transition-state theory on r2SCAN+rVV10 gives the reaction [C5H15N2Si]* + Ru(tmm)(CO)3 → [C5H15N2Si]Ru(tmm)(CO)2* + CO (Ru(tmm)(CO)3 = tricarbonyl(trimethylenemethane)ruthenium) at a full inhibitor layer of tris(dimethylamino)(methyl)silane (bound by SiMe(NMe2)3 + H* → SiC5H15N2* + C2H7N; 0.7 per nm²) on methylated a-SiO2 slab modeling SiOCH, bearing 2.8 Si-CH3 groups and 1.4 OH groups per nm² (1.45 nm² supercell, gas pressure 10 Pa) (remark: not checked against measurements; an unconfirmed saddle; one patch of a glass that a learned potential made; the slab may have a lower form; with estimated vibrations) a log10 of the prefactor of the reaction from the adsorbed state in s⁻¹ (250 °C) of 13.1 and a log10 of the rate constant of the reaction from the adsorbed state in s⁻¹ (250 °C) of -6.1. PBEsol gives wurtzite AlN with 18.8% Be on the cation sublattice compensated by V_N on 6.25% of N sites (cell and ions relaxed to zero stress, one Al39Be9N45 SQS cell, single ferroelectric domain) (remark: not checked against measurements) a piezoelectric constant e33 of 1.47 C/m², a piezoelectric constant e31 of -0.54 C/m², a piezoelectric constant e15 of -0.27 C/m² and a piezoelectric constant e31,f of a clamped film of -1.04 C/m². PBE0-D3(BJ)//ωB97X-D3(BJ) gives gaseous Ta(NtBu)Br2 (name: dibromo(tert-butylimido)tantalum) (remark: not checked against measurements) a vertical ionization energy of 7.95 eV, an adiabatic ionization energy of 7.49 eV and a vertical electron affinity of 1.31 eV. r2SCAN+rVV10//rev-vdW-DF2 predicts that an adlayer of PhEt on Ru(0001) (1.59 nm² cell, PhEt: ethylbenzene) (remark: not checked against measurements; a forced packing, past saturation) has a mean adsorption energy per adsorbate (negative if bound) (3.1 per nm²) of -1.22 eV. r2SCAN predicts that the 4H polytype of SiC (P6₃mc) with tin substituted for 6.25% of its carbon atoms (3.0×10²¹ dopants per cm³) (charge-neutral periodic doping, hexagonal site bonded to 4 silicon atoms, cell fixed to the undoped r2SCAN lattice, dopant site symmetry 3m, no spin-orbit interaction) (remark: not checked against measurements; another form is close in energy, and other methods may prefer it; the doped cell is a semimetal) has a computed mean energy of the second-lowest Sn p level in the gap (above the valence band edge) of 2.52 eV, a computed bottom of the second-lowest Sn p level in the gap (above the valence band edge) of 2.34 eV, a computed top of the second-lowest Sn p level in the gap (above the valence band edge) of 3.04 eV, a filling of the second-lowest Sn p level in the gap of 14 % and a share on Sn of the second-lowest Sn p level in the gap of 36 %. HSE06 gives Hf on Al's site in α-Al2O3 in R-3c (charge +1) an on-site force constant of Hf (softest direction) of 28.6 eV/Å², an on-site force constant of Hf (intermediate direction) of 36.5 eV/Å² and an on-site force constant of Hf (stiffest direction) of 36.5 eV/Å². HSE06 on r2SCAN geometries gives an In atom (bonded to 6 O; 3.95 Å from the defect) at interstitial H (charge +1; as a hydroxyl; nearest metals Zn at 2.5 Å, In at 2.6 Å, In at 2.7 Å, In at 2.9 Å and In at 3.2 Å) in amorphous InGaZnO_x (In/Ga/Zn molar ratio 2/1/1) (remark: such values missed their lab check, which had only other elements; a learned potential made the glass; the sign means little, as η is near 1) a quadrupole coupling C_Q of ¹¹⁵In of -228 MHz. optB88-vdW//rev-vdW-DF2 predicts that adsorbed cyclo-C(CHCH2)CHCHCHCH on the (211) surface of rhodium (remark: the same calculation in rev-vdW-DF2 missed its lab check) has a formation energy (against CH4(g) and H2(g)) of 4.90 eV. RPBE on rescaled r2SCAN geometries predicts that a freestanding (100) thin film (t = 1.1 nm) of CoSi in P213 (slab of 20 atomic layers ending in Co/Si on each side, both truncated 1.32 Å above the next Co/Si plane, 300 K, current flow along the in-plane <100> axis of higher conductance) (remark: not checked against measurements; functionals differ widely on its moments) has a ballistic conductance per width (Fermi level shifted by -0.2 eV) of 4.21 G₀/nm, a ballistic conductance per width (Fermi level shifted by -0.1 eV) of 3.79 G₀/nm, a ballistic conductance per width (Fermi level shifted by +0.1 eV) of 2.94 G₀/nm and a ballistic conductance per width (Fermi level shifted by +0.2 eV) of 2.82 G₀/nm. one-shot HSE06 on r2SCAN+rVV10 orbitals and geometries gives a t-Hf0.5Zr0.5O2 (112) slab in vacuum (P42/nmc, 8 cation layers) (uncapped, strained +3% along both in-plane axes, Hf and Zr each occupying every other cation plane, face indexed on a 3.6 × 3.6 × 5.2 Å lattice) (remark: this method missed its lab check; it may have no barrier to the lower form; only metastable; the k-mesh can miss a band edge) an ionisation energy (from the bulk band edge, mean of both faces) of 7.72 eV. PBEsol on r2SCAN+rVV10 geometries predicts that perovskite BaTiO3 ((001) film clamped to the lattice of SrVO3, space group P4mm, pseudocubic axes a ≤ b) (remark: not checked against measurements) has a mean Born effective charge of O along a of -3.18 e, a mean Born effective charge of O along b of -3.18 e and a mean Born effective charge of O along c of -2.41 e. B2GP-PLYP-D3(BJ)//ωB97X-D3(BJ) gives the electron-induced heterolytic cleavage CClI → CI⁺ + Cl⁻ in the gas phase (remark: not checked against measurements) a thermochemical threshold energy at 0 K of 8.28 eV. HSE06 predicts that wurtzite Al0.67Sc0.33N with B on 2.08% of the cation sites (stress-free, one quasi-random Al31Sc16BN48 cell) has a static permittivity perpendicular to c (at fixed strain) of 9.34 and a static permittivity along c (at fixed strain) of 13.60. LAK on r2SCAN geometries predicts that an O atom (bonded to 1 In, 1 Ga and 1 Zn; 3.31 Å from the defect) at an O vacancy (charge 0; the missing O was bonded to 3 In and 1 Ga; nearest metals Ga at 1.7 Å, In at 2.2 Å, In at 2.5 Å, In at 2.6 Å and Zn at 3.1 Å) in amorphous InGaZnO_x (In/Ga/Zn molar ratio 1/3/2) (remark: such values missed their lab check; a learned potential made the glass) has a quadrupole coupling C_Q of ¹⁷O of 5.33 MHz. RPBE at r2SCAN's lattice gives an oxygen interstitial paired with an oxygen interstitial in β-Ga2O3 in C2/m (charge +2, at a 3-fold site of O, C1 symmetry, local vibrational mode: the highest of 2, shared by the defect's O and O) (remark: its lab check passed, but had no case like this) a harmonic wavenumber of 955 cm-1. ωB97X-D3(BJ) predicts that gaseous ZnMe2(NMe3) (name: dimethyl(trimethylamine)zinc) has a Hirshfeld charge on the Zn atom of 0.41 e, a Hirshfeld charge on each methyl ligand of -0.29 e and a Hirshfeld charge on the trimethylamine ligand of 0.17 e. ωB97M-V/SMD//B3LYP-D4 predicts that the intermediate in the aqueous oxidation of the Si-Ge bond of Si(SiH3)2(OH)-GeH3 (a cluster model of SiGe) by HO2⁻ (3 further explicit waters, etchant at 1 mol/L, multistep oxidation; at this point: adduct) has a Si-Ge Wiberg bond order (bond to the leaving group) of 0.62, an intrinsic atomic orbital charge on the central Si of 0.84 e and an intrinsic atomic orbital charge on the leaving Ge of -0.07 e. HSE06+rVV10 on r2SCAN+rVV10 geometries gives Ag single atom + V_Se(top) in free-standing InSe monolayer (adsorbed from above, 63-atom sheet supercell) a highest filled level relative to the vacuum (on the atom's side) of -4.88 eV and a lowest empty level relative to the vacuum (on the atom's side) of -4.16 eV. rev-vdW-DF2 predicts that the reaction SiH2Cl* → SiHCl* + H* on Si-terminated hexagonal MoSi2(10-11) (remark: this method missed its lab check; a pose with a barely broken bond is lower; no saddle, as the path falls straight to the products) has an energy of the proposed path's top above the adsorbed reactant of 0.02 eV. B2GP-PLYP-D3(BJ)//ωB97X-D3(BJ) predicts that the gas-phase dissociative ionization e⁻ + Sn(CH2Ph)Cl3 → SnCl3⁺ + CH2Ph + 2 e⁻ (remark: not checked against measurements; spin-contaminated) has a thermochemical threshold energy at 0 K of 11.27 eV. HSE06 on r2SCAN+rVV10 geometries gives La/Ta-codoped HfO2 in the antipolar Pbca phase, 6.25 cation% La and 6.25 cation% Ta (no applied stress, one SQS realization with cell contents Hf28La2Ta2O64) (remark: not checked against measurements) a highest filled level relative to the polar Pca21 phase's (aligned at the anions) of -0.02 eV and a lowest empty level relative to the polar Pca21 phase's (aligned at the anions) of -0.10 eV. r2SCAN ΔSCF predicts that an O atom (neighbours Ga at 1.94 Å (which has 5 O), Zn at 2.05 Å (4 O), In at 2.21 Å (5 O), In at 2.23 Å (6 O); 2.57 Å from the defect) at an O vacancy (charge +2; the missing O was bonded to 3 In and 1 Zn; nearest metals Zn at 2.1 Å, In at 2.4 Å, In at 2.7 Å, In at 2.8 Å and Ga at 3.2 Å) in amorphous InGaZnO_x (In/Ga/Zn molar ratio 4/1/1) (remark: not checked against measurements; a learned potential made the glass; includes a lasting rearrangement of the glass; without the cell's charged background, about 0.2 eV higher per unit of positive charge) has a core-level O 1s binding-energy shift (relative to its element's mean in the defect-free film) of 0.71 eV. LC-ωPBE-D3(BJ)/SMD//B3LYP-D4 gives the aqueous cleavage of the Si-O bond of SiF3-OH by water (3 further explicit waters, in pure water, associative path) (remark: this method missed its lab check; the change with temperature is unreliable) a log10 of the Eyring rate per bond in s⁻¹ (80 °C, in pure water) of 7.9 and a log10 of the Eyring rate per bond in s⁻¹ (160 °C, in pure water) of 7.4. ωB97M-V//ωB97X-D3(BJ) predicts that the gas-phase dissociation W(NMe2)⁻ → W⁻ + NMe2 (remark: not checked against measurements) has a dissociation energy at 0 K of 2.95 eV. ωB97X-D3(BJ) predicts that gaseous HfF(NMe2) (name: (dimethylamido)fluorohafnium) has a zero-point energy of 2.278 eV. DD-PBE0 on HSE06 geometries gives substitutional tellurium in Si-I (charge +1, spin 1/2, about Td symmetry, nucleus: Si with 4 Si at 2.35 to 2.36 Å, 5.76 Å from the atom with the most spin, mean of 12 alike) (remark: probably depends on the cell's size; sensitive to the k-mesh) a net spin on the atom (in its Voronoi cell) of 0.005 electrons. DD-PBE0 on HSE06 geometries predicts that a vacancy of La in hexagonal La2O3 in P-3m1 (charge 0, spin 1/2, about C1 symmetry, nucleus: La with 7 O at 2.28 to 2.79 Å, 2.63 Å from the atom with the most spin) (remark: a lower, rearranged state exists; the state is in doubt) has a net spin on the atom (in its Voronoi cell) of -0.005 electrons. DD-PBE0 on HSE06 geometries gives a carbon-on-nitrogen substitution paired with a germanium-on-silicon substitution in beta-Si3N4 in P63/m (charge 0, spin 1/2, on the N site with 3 Si at a mean 1.73 Å, about Cs symmetry, nucleus: C with 2 Si at 1.80 Å and 1 Ge at 1.86 Å, part of the defect and with the most spin) an isotropic ¹³C hyperfine coupling a of 62.9 MHz, an axial ¹³C hyperfine coupling b (A∥ = a + 2b) of 67.3 MHz and a net spin on the atom (in its Voronoi cell) of 0.743 electrons. transition-state theory on r2SCAN+rVV10 predicts that the reaction C4H9S* + H2 → BuSH + H* at a full inhibitor layer of butanethiol (bound by BuSH + OH* → C4H9S* + H2O; 3.1 per nm²) on amorphous Ta2O5 with 4.7×10¹⁴ OH/cm² (1.27 nm² supercell, gas pressure 10 Pa) (remark: this method missed its lab check on layers' densities and losses; one patch of a glass that a learned potential made; the slab has a lower form) has a log10 of the net rate per site in s⁻¹, ignoring competing reactions (150 °C) of -11.3, a log10 of the net rate per site in s⁻¹, ignoring competing reactions (250 °C) of -8.6, a log10 of the net rate per site in s⁻¹, ignoring competing reactions (350 °C) of -6.8 and a log10 of the net rate per site in s⁻¹, ignoring competing reactions (450 °C) of -5.6. r2SCAN predicts that SrCu2Si2 in I4/mmm has a lattice constant a of 4.1745 Å and a lattice constant c of 9.8923 Å. When it is measured, a = 4.2, c = 10 Å (ThCr2Si2 type). HSE06 on r2SCAN geometries gives an O atom (bonded to 1 In, 1 Ga and 2 Zn; 2.93 Å from the defect) at interstitial H (charge -1; as H on metal; nearest metals Zn at 1.7 Å, In at 1.8 Å, In at 2.8 Å, Ga at 3.3 Å and Zn at 3.5 Å) in amorphous InGaZnO4 (cooled at 3 K/ps) (remark: such values missed their lab check; a learned potential made the glass; usually not the lowest form at this charge) a quadrupole coupling C_Q of ¹⁷O of -2.60 MHz. rev-vdW-DF2 predicts that the reaction CH3O* → CH3* + O* on Si-terminated ZrSi2(021) (axes c < a < b) has a C-O distance in the transition state (breaking bond) of 2.04 Å, a magnitude of the transition state's imaginary frequency (rigid slab) of 439 cm-1, a net Bader charge on the adsorbate in the transition state of -1.15 e and a zero-point correction to the forward barrier of -0.12 eV.